DFT results

formula	space group	case	method	result
CaPtSn	P-62m	(10-10) surface	DFT (r2SCAN)	surface energy 1.0 J/m2
CuZn2AlS4	Pmn21	-	hybrid DFT (HSE06)	calculated least direct gap 3.16 eV; density 3.75 g/cm³; energy above competing phases 4 meV/atom
TaNb₂N₃	P-6	-	DFT (r2SCAN)	shear modulus 185 GPa; Young's modulus 463 GPa
Ag5CrF8	P21/c	-	DFT (r2SCAN)	bulk modulus 54 GPa